Calculated properties

* AlGaS3 [R3c]: PET-OMAD-S (machine-learned potential) elastic constant C44 32.66 GPa, highest zone-centre vibration of the computed cell 387.4 cm⁻¹, Poisson's ratio (Hill average) 0.311, longitudinal speed of sound in a polycrystal 6.427 km/s, transverse speed of sound in a polycrystal 3.367 km/s, elastic Debye temperature 431.7 K
* As2 In5 P1 Sb2 [R3m, no. 160]: PET-MAD-S 1.6 (machine-learned potential) elastic constant C44 20.74 GPa, Poisson's ratio (Hill average) 0.301, Vickers hardness (empirical estimate) 3.529 GPa, longitudinal speed of sound in a polycrystal 3.878 km/s, transverse speed of sound in a polycrystal 2.068 km/s, elastic Debye temperature 220.5 K
* Ga1 In1 S3 [R3c, no. 161]: r²SCAN elastic constant C44 17.42 GPa, Poisson's ratio (Hill average) 0.363, longitudinal speed of sound in a polycrystal 5.129 km/s, transverse speed of sound in a polycrystal 2.382 km/s, elastic Debye temperature 293.3 K
* Al1 In1 N3 Sc1 [P3m1, no. 156]: PET-MAD-S 1.6 (machine-learned potential) elastic constant C44 123.1 GPa, Poisson's ratio (Hill average) 0.244, longitudinal speed of sound in a polycrystal 8.178 km/s, transverse speed of sound in a polycrystal 4.759 km/s, elastic Debye temperature 713.5 K